Calculated properties

| Crystal | System | Theory | Calculated forbidden gap width at the crystal surface [eV] |
|---|---|---|---|
| chalcopyrite BeSiN2 | (101) surface plane, top layer a half-occupied layer of N, then Be, N and Si | r2SCAN meta-GGA | 0.70 |